r²SCAN run on Hf16C15 (R-3m), (10-14) surface finished: surface formation energy = 1.88 J m⁻²
r²SCANh run on Zn₁₆OsSi₁₅N₃₂ (#1) finished: magnetization M = 0.00 μ_B/atom
the study of a defect in HSE06 (with r²SCAN's lattice and size correction) run on MgAl₄GeN₆ (#31), V_N defect finished: HSE06 defect acceptor level above the VBM = 3.99 eV, ΔE between deepest V_anion level and nearest band edge (HSE06) = 1.52 eV, donor level below the CBM (HSE06) = 1.52 eV
r²SCAN run on K₂TaWO₆ (#225) finished: bulk modulus B_0 = 217 GPa